Simulation summary

[DFT-LDA] Sr2HfSnO6 [I4/m, No. 87], uniaxial [110] strain of -1% (remark: without LO-TO splitting): highest zone-center phonon frequency = 814 cm⁻¹
[DFT-LDA] CsTlF3 [Fm-3m, No. 225], +2% (001) biaxial strain: energy relative to the unstrained cell = 3.816 meV/atom, mean in-plane stress, positive in tension = 1.820 GPa
[GFN1-xTB (tight binding)] NbWS4 [P-6m2], +1% biaxial strain in the (0001) plane, other dimensions held: density of states within about 0.2 eV of the Fermi level = 0.761 states/eV per atom, energy relative to the unstrained cell = 2.200 meV/atom, mean in-plane stress, positive in tension = 1.866 GPa
[DFT (PBEsol)] TiIr3O8 [Cmmm, No. 65], uniaxial [001] strain of -2%: longest distance from Ti to its first shell of neighbours = 1.962 Å, mean transverse strain = 0.825 %
[DFT (PBEsol)] ZrZn3 [Pm-3m, No. 221]: lowest optical phonon at the zone centre (negative if imaginary) = 114.7 cm⁻¹
[LAK] TiWNiCu [P4mm] (remark: doubtful: it includes the strain energy of another functional's geometry): formation energy = 0.1 eV per atom
[r2SCAN meta-GGA] Pd3PtGe2Si2 [Pm, No. 6], +1% uniaxial deformation along [100], cell otherwise fixed: density of states within about 0.2 eV of the Fermi level = 0.245 states/eV per atom
[PET-OMat-S+D3(BJ) (machine-learned potential)] GaAlN2 [Cm]: volume = 11 Å³ per atom